[r²SCAN] CaMg6In4 (P-6m2): length of lattice vector a = 8.344 Å, length of lattice vector c = 4.545 Å
[GGA-PBEsol] lanthanum scandium iridium antimonide (La2ScIr4Sb3) (C222), Pd substituting for Ir (site 1 of 3), substituted fraction x = 1/12: D(E) averaged from about 0.4 eV below to about 0.4 eV above EF = 0.639 states/eV per atom
[HSEsol] Ti-Ir-Cu-Al compound TiIrCuAl6 (P4mm), neutral antisite Ti on the Ir sublattice, supercell size: 36 atoms: D(E) averaged from about 0.4 eV below to about 0.4 eV above EF = 0.357 states/eV per atom
[GGA-PBEsol] calcium lanthanum germanide (Ca3LaGe2) (Pmc21): θD from elastic constants = 248.1 K
[r2SCAN+D3(BJ)] Ta2Cr2O11 (R-3m), sheet, 2 layers (remark: doubtful): hole conductivity effective mass (directional harmonic mean) = 1.472 m_0
[HSE] Ni-Cu-Al compound NiCu2Al (I4/mmm), (100) face, film thickness 7.0 Å: work function = 4.44 eV
[r2SCAN+D4] Ga7P3As4 (Imm2), neutral As vacancy (site 1 of 4), 28-atom cell (remark: doubtful): net spin magnetization integrated over the cell = 0.488 μ_B, highest spin moment of any atom = 0.056 μ_B
[r2SCAN+rVV10] barium lanthanum tin oxide (Ba3LaSn2O9) (P-3m1), neutral antisite La on the Ba sublattice (site 2 of 2), 30-atom cell, chemical potentials of the pure elements: ΔEf = -2.44 eV
[GGA-PBEsol] Co-Ni-Zn compound CoNi2Zn (P4/mmm), (110) face, film thickness 3.6 Å: work function = 4.76 eV
[r²SCAN] iron rhodium boride (Fe2Rh6B) (Fm-3m), (111) face, film thickness 8.9 Å: D(E) averaged from about 0.2 eV below to about 0.2 eV above EF = 0.758 states/eV per atom, spin polarization near EF = -1.00 %, highest spin moment of any atom = 3.590 μ_B
[N12] Ti6NbMoCo4 (I4/mmm): formation energy = -0.25 eV/atom
[r2SCAN+rVV10] sodium palladium hydride (Na2PdH6) (Fm-3m), (111) face, film thickness 4.2 Å: VBM depth below vacuum = 5.87 eV
[HSE] vanadium manganese silicide (V5MnSi2) (P-4m2) (remark: doubtful: the average over energy may be far from the value at the Fermi level itself, and can even change the other way): D(E) averaged from about 0.4 eV below to about 0.4 eV above EF = 0.444 states/eV per atom
[vdW-DF-cx] SnSb3Te6, sheet (remark: doubtful): D(E) averaged from about 0.4 eV below to about 0.4 eV above EF = 0.372 states/eV per atom
[DFT-LDA] Nb2Co, (101) film, about 10 Å thick: work function = 4.37 eV
[r²SCAN] Ir-Co compound Ir2Co3 (I4/mmm) (remark: doubtful): frequency of the lowest Γ-point optical mode (negative values denote imaginary frequencies) = 114.3 cm^-1
[r²SCAN] TiAu4 (C2/m), Pb substituting for Ti, 1 in 6: D(E) averaged from about 0.4 eV below to about 0.4 eV above EF = 0.486 states/eV per atom
[optB88-vdW] silver gold mercury oxide (AgAuHgO4) (P-1): me* = 1.36 m_0
[HSE] delafossite CuAlO2 (R-3m), Ir substituting for Al, substituted fraction x = 1/7: length of lattice vector a = 2.894 Å, length of lattice vector c = 16.96 Å, doped-site bond distance d_avg, averaged over the 6 nearest neighbours = 2.042 Å, volumetric strain based on volume per atom = 2.923 %
[PET-MAD-S 1.6 (machine-learned potential)] Y6AsS5 (C2/m): B0 = 88 GPa
[r²SCAN] Rh-Pt compound Rh2Pt (I4/mmm), (100) face, film thickness 8.1 Å: work function = 4.86 eV
[DFT-LDA] CrSi2-type TaGe2: computed band gap = 0.00 eV [measured: band gap 0 eV (C40, a metal, no gap)]
[r²SCAN] TiCo2Al2 (I4mm), (110) surface, 11.9 Å film: computed band gap = 0.00 eV
[HSE] platinum palladium nickel silicide (PtPd3Ni4Si8) (Pm), neutral Pd vacancy (site 1 of 3), supercell size: 32 atoms: D(E) averaged from about 0.4 eV below to about 0.4 eV above EF = 0.218 states/eV per atom